First-principles data

[DFT-r2SCAN] amorphous Al₂O₃ with a crystalline BeNi overlayer (remark: a learned potential made the glass; this method failed its lab check): effective metal work function = 4.318 eV
[DFT-r2SCAN] amorphous Al₂O₃ with a largely disordered Zr₃Ni overlayer, with 2 interfacial O atoms per nm² (remark: a learned potential made the glass; this method failed its lab check): effective metal work function = 3.225 eV
[DFT-r2SCAN] amorphous ZrO₂ with a Pt₃Sb overlayer (remark: a learned potential made the glass; this method failed a lab check: effective work function on HfO₂): effective metal work function = 4.757 eV
[DFT-r2SCAN] crystalline Hf3W on amorphous ZrO2 with 2 O/nm² between them (remark: a learned potential made the glass; this method failed its lab check): effective metal work function = 3.506 eV
[DFT-r2SCAN] amorphous Al₂O₃ with a crystalline Ni₃Ru overlayer, with 4.5 interfacial O atoms per nm² (remark: a learned potential made the glass; this method failed its lab check): effective metal work function = 5.624 eV
[DFT-r2SCAN] amorphous HfO₂ with a largely disordered AlIr overlayer, with 7 interfacial O atoms per nm² (remark: a learned potential made the glass; this method failed its lab check): effective metal work function = 4.497 eV
[DFT-r2SCAN] amorphous ZrO₂ with a crystalline Zr₃WN₄ overlayer, with 4.5 interfacial O atoms per nm² (remark: a learned potential made the glass; this method failed its lab check): effective metal work function = 4.019 eV
[DFT-r2SCAN] amorphous ZrO₂ with a Ca₃W overlayer (remark: a learned potential made the glass; this method failed a lab check: effective work function on HfO₂): effective metal work function = 3.527 eV
[DFT-r2SCAN] amorphous Al₂O₃ with an Au₃Ni overlayer (remark: a learned potential made the glass; this method failed a lab check: effective work function on HfO₂): effective metal work function = 4.965 eV
[DFT-r2SCAN] amorphous HfSiO₄ with a crystalline NbZrN₂ overlayer, with 4.5 interfacial O atoms per nm² (remark: a learned potential made the glass; this method failed its lab check): effective metal work function = 4.850 eV
[DFT-r2SCAN] amorphous HfO₂ with a Tc₃Sb overlayer (remark: a learned potential made the glass; this method failed a lab check: effective work function on HfO₂): effective metal work function = 4.403 eV
[DFT-r2SCAN] amorphous HfO₂ with an AgMg overlayer (remark: a learned potential made the glass; this method failed a lab check: effective work function on HfO₂): effective metal work function = 3.423 eV
[DFT-r2SCAN] crystalline TaWN2 on amorphous HfO2 (remark: a learned potential made the glass; this method failed its lab check): effective metal work function = 4.462 eV
[DFT-r2SCAN] amorphous ZrO₂ with a largely disordered Ba₃Cu overlayer (remark: a learned potential made the glass; this method failed its lab check): effective metal work function = 3.431 eV
[DFT-r2SCAN] CoCr on amorphous ZrO2 (remark: a learned potential made the glass; this method failed a lab check: effective work function on HfO₂): effective metal work function = 4.197 eV
[DFT-r2SCAN] largely disordered LuTi on amorphous Al2O3 with 2 O/nm² between them (remark: a learned potential made the glass; this method failed its lab check): effective metal work function = 3.496 eV
[DFT-r2SCAN] amorphous SiO₂ with an In₃Mo overlayer (remark: a learned potential made the glass): effective metal work function = 4.179 eV, work function of the separated electrode = 4.124 eV, unrelaxed work of adhesion = 0.081 J/m^2
[DFT-r2SCAN] amorphous HfSiO₄ with a largely disordered Ca overlayer, with 2 interfacial O atoms per nm² (remark: a learned potential made the glass; this method failed its lab check): effective metal work function = 3.830 eV
[DFT-r2SCAN] amorphous Al₂O₃ with an In overlayer (remark: a learned potential made the glass; this method failed a lab check: effective work function on HfO₂): effective metal work function = 3.870 eV
[DFT-r2SCAN] Nb3Zn on amorphous HfO2 (remark: a learned potential made the glass; this method failed a lab check: effective work function on HfO₂): effective metal work function = 3.778 eV
[DFT-r2SCAN] amorphous ZrO₂ with a crystalline HfAlC₂ overlayer (remark: a learned potential made the glass; this method failed its lab check): effective metal work function = 3.588 eV
[DFT-r2SCAN] largely disordered AlTl on amorphous ZrO2 (remark: a learned potential made the glass; this method failed its lab check): effective metal work function = 3.410 eV
[DFT-r2SCAN] amorphous HfO₂ with a crystalline Zn₃Ni overlayer, with 2 interfacial O atoms per nm² (remark: a learned potential made the glass; this method failed its lab check): effective metal work function = 4.401 eV
[DFT-r2SCAN] amorphous HfO₂ with a crystalline V₃MoN₄ overlayer, with 2 interfacial O atoms per nm² (remark: a learned potential made the glass; this method failed its lab check): effective metal work function = 4.653 eV
[DFT-r2SCAN] amorphous ZrO₂ with a largely disordered BaHf overlayer, with 2 interfacial O atoms per nm² (remark: a learned potential made the glass; this method failed its lab check): effective metal work function = 3.471 eV
[DFT-r2SCAN] amorphous HfSiO₄ with a crystalline Ir₃Ag overlayer, with 2 interfacial O atoms per nm² (remark: a learned potential made the glass; this method failed its lab check): effective metal work function = 5.714 eV
[DFT-r2SCAN] amorphous Al₂O₃ with a crystalline Mo₃NbC₄ overlayer, with 4.5 interfacial O atoms per nm² (remark: a learned potential made the glass; this method failed its lab check): effective metal work function = 4.699 eV
[DFT-r2SCAN] amorphous Al₂O₃ with a Fe₃Mg overlayer (remark: a learned potential made the glass; this method failed a lab check: effective work function on HfO₂): effective metal work function = 3.540 eV
[DFT-r2SCAN] amorphous Al₂O₃ with a largely disordered Tl₃Sr overlayer, with 2 interfacial O atoms per nm² (remark: a learned potential made the glass; this method failed its lab check): effective metal work function = 3.998 eV
[DFT-r2SCAN] amorphous ZrO₂ with a crystalline MoTa overlayer, with 7 interfacial O atoms per nm² (remark: a learned potential made the glass; this method failed its lab check): effective metal work function = 4.138 eV
[DFT-r2SCAN] amorphous ZrO₂ with a Ru₃Zn overlayer (remark: a learned potential made the glass; this method failed a lab check: effective work function on HfO₂): effective metal work function = 4.168 eV
[DFT-r2SCAN] BeSr on amorphous ZrO2 (remark: a learned potential made the glass; this method failed a lab check: effective work function on HfO₂): effective metal work function = 3.520 eV